Simulation summary

Crystal, Case, Theory, Frequency of the lowest Γ-point optical mode (negative values denote imaginary frequencies) [1/cm]
gamma-TiAl, +1.2% biaxial strain in the (100) plane, LDA, 262.2